DFT results

Nb4BCP2 [P-3m1, trigonal], neutral C vacancy (V_C), 32-atom simulation cell by DFT (PBE) → average DOS within approximately ±0.4 eV of the Fermi level 0.341 states/eV per atom
MnCoPd2 [Pmmm], (110) surface, 6.7 Å film by DFT (PBE) → WF 4.65 eV